formula; space group; system; measured; method; result
B4 Ti1 V1; P6/mmm; (2,2) superlattice; -; r2SCAN meta-GGA; "crystal density 4.841 g/cc; average nearest-neighbor distance ⟨dNN⟩ 1.930 Å; length of lattice vector a 3.007 Å; lattice parameter c 12.44 Å; average distance d_avg from Ti to the 12 nearest atoms 2.364 Å; average distance d_avg from V to the 12 nearest atoms 2.298 Å"
Ti; Fddd; -; Ti (phase not stated): density 4510 kg/m³ (100 K); r2SCAN meta-GGA; "crystal density 4.606 g/cc; average nearest-neighbor distance ⟨dNN⟩ 2.766 Å; length of lattice vector a 2.861 Å; unit-cell parameter b 5.155 Å; lattice parameter c 9.360 Å; average distance from the Ti site to its 10 nearest neighbors 2.858 Å"